First-principles data

NiPt (space group C2/m), silver incorporated on the nickel sublattice (next to 4 Ni and 8 Pt), 1 in every 16 substituted
functional: r2SCAN+rVV10
remark: doubtful: it includes the strain energy of another functional's geometry
substitution energy: 0.63 eV